CuIrSe₄Sn (space group #74) was studied in MACE-MPA-0 (machine-learned potential) (remark: without LO-TO splitting), where its highest zone-center phonon equals 223 cm-1. MnSn₂Zr₆ (space group #189) (pressurized to 8 GPa) was studied in PBEsol, where its calculated band gap equals 0.00 eV. GePdZr (space group #186) was studied in HSE06, where its lowest optical phonon at the zone centre (negative if imaginary) equals 103.9 cm⁻¹. Within MACE-MPA-0+D3(BJ) (machine-learned potential), C₃H₅AuClN (space group #11) (remark: doubtful: it relaxed to a cell whose proportions differ from the given one's by over 8%) is found to have a formation energy of -0.21 eV/atom. SSb (space group #194) was studied in LDA, where its volume equals 21.2 Å³/atom. Pd5SnPb (space group P4/mmm) (on the lattice of Pd5SnGe) was studied in PBEsol, where its density of states within about 0.2 eV of the Fermi level equals 0.182 states/eV per atom. erbium dialuminide (space group #227) (+1.6% isotropic strain within the (001) plane) was studied in SevenNet-0 (machine-learned potential), where its energy relative to the unstrained cell equals 3.722 meV/atom and its mean in-plane stress, positive in tension equals 1.846 GPa. C₄N₅S₃ (space group #2) (+1% isotropic strain within the (100) plane) was studied in r²SCAN+D3(BJ), where its density of states within about 0.4 eV of the Fermi level equals 0.180 states/eV per atom, its energy relative to the unstrained cell equals 0.227 meV/atom and its mean in-plane stress, positive in tension equals 0.296 GPa. Within r2SCAN, InLaO₄Rb₂ (space group #10) is found to have a hole mass (harmonic mean over directions) of 1.499 m_e, a shear modulus (Hill average) of 39.03 GPa, a Young's modulus (Hill average) of 101.1 GPa, a Poisson's ratio (Hill average) of 0.295 and a longitudinal speed of sound in a polycrystal of 4.830 km/s. NbSe₄Te₂V₂ (space group #187) was studied in LDA (remark: doubtful: the smearing may have much effect on the result), where its magnetic moment equals 0.11 μB/atom. Pt₂TaTi₅ (space group #115) was studied in vdW-DF-cx (remark: doubtful: it includes the strain energy of another functional's geometry), where its formation energy equals -0.65 eV/atom. Na2TlAsO4 (space group I-42m) was studied in PBEsol, where its hole mass (harmonic mean over directions) equals 1.302 m_e. GePt₂Pu₂ (space group #127) was studied in HSE06 (remark: not the ground state; doubtful: the cell isn't fully relaxed), where its calculated band gap equals 0.00 eV. Within r²SCAN+rVV10, VMoB2 (space group Cc) is found to have a density of states within about 0.4 eV of the Fermi level of 0.432 states/eV per atom. MoRu2Zn (space group Fm-3m) was studied in SCAN, where its formation energy equals -0.13 eV/atom. chromium titanium aluminum carbide (space group #194) was studied in PBEsol+SOC, where its density of states within about 0.4 eV of the Fermi level equals 0.696 states/eV per atom, its largest spin moment on one atom equals 0.995 μB and its largest orbital moment on one atom, in size equals 0.005 μB. Within LDA, BiVSe4 (space group C2/m) (on the lattice of BiTaSe4) is found to have a magnetic moment of 0.05 μB/atom. Within r2SCAN, Br₂CsH (space group #140) is found to have a formation energy of -1.29 eV/atom. Within MACE-MPA-0 (machine-learned potential), AlB2-type niobium diboride (space group #191) (+2.4% isotropic strain within the (101̄0) plane) is found to have a volume of 9.9 Å³/atom. RuTa₅ (space group #65) was studied in PBEsol, where its density of states within about 0.2 eV of the Fermi level equals 0.790 states/eV per atom. AuCuK₂Se₂ (space group #12) (+1.5% biaxial strain in (010), no Poisson relaxation) was studied in PBEsol, where its electron effective mass equals 0.33 m_e. SrPdFeAs2 (space group F222) was studied in WC, where its magnetic moment equals 0.00 μB/atom. strontium sulfite (space group #11) was studied in TPSS, where its electron effective mass equals 1.01 m_e. GaMn₂Nb (space group #225) (collinear AFM, moments changing sign from one (110) plane to the next) was studied in HSE06, where its calculated band gap equals 0.00 eV.